| crystal | space group | method | result | measured |
|---|---|---|---|---|
| rhombohedral ordered VS1.75Se0.25 | R3m, no. 160 | PET-OMat-S (machine-learned potential) | elastic constant C44 30.06 GPa; Poisson's ratio (Hill) 0.271; polycrystalline longitudinal sound velocity 4.475 km/s; aggregate shear-wave velocity VS 2.506 km/s; Debye temperature from elastic constants 317.4 K | - |
| bcc Ta | - | revPBE | elastic constant C44 80.74 GPa | C44 82 GPa (bcc) |
| rhombohedral GeSb2S4 | R-3m, no. 166 | SevenNet-l3i5 (machine-learned potential) | elastic constant C44 3.98 GPa; Poisson's ratio (Hill) 0.326 | - |
| hexagonal zirconium tungsten carbide ZrWC2 | P-6m2, no. 187 | PET-OMat-S (machine-learned potential) | elastic constant C44 114.1 GPa; Poisson's ratio (Hill) 0.282; polycrystalline longitudinal sound velocity 6.445 km/s; aggregate shear-wave velocity VS 3.551 km/s; Debye temperature from elastic constants 522.3 K | - |